Within GGA-PBEsol, a (10-10) slab of BaAu5 in P6/mmm, No. 191 (8.0 Å thin film) is found to have a theoretical E_g of 0.00 eV. As measured, bulk BaAu5 (P6/mmm) has a band gap of 0 eV (a metal, no gap).